Simulation summary

DFT (r2SCAN) predicts that neutral Hf on the In site in hexagonal MgHf$_{4}$InN$_{2}$ [#187] (32-atom host supercell, chemical potentials taken from the elemental phases) has a formation energy E$_{f}$ of 0.80 eV.
DFT (r2SCAN) predicts that a neutral Au monovacancy (next to 8 Au and 4 Cu) in tetragonal Au$_{4}$Cu [#139] (supercell of 25 atoms, under gold-rich conditions) has a formation energy E$_{f}$ of 0.85 eV.
hybrid DFT (HSE06) predicts that a neutral Pt monovacancy (site 4 of 4) in tetragonal HfPt$_{9}$Zn$_{2}$ [#123] (24-atom host supercell, chemical potentials taken from the elemental phases) (remark: doubtful: it includes the strain energy of another functional's geometry) has a formation energy E$_{f}$ of 1.90 eV.
DFT (r2SCAN) gives a neutral P monovacancy (next to 2 Al and 2 In) in triclinic In$_{3}$Al$_{3}$P$_{2}$Sb$_{4}$ [#1] (24-atom host supercell, chemical potentials taken from the elemental phases) (remark: doubtful) a formation energy E$_{f}$ of 2.68 eV.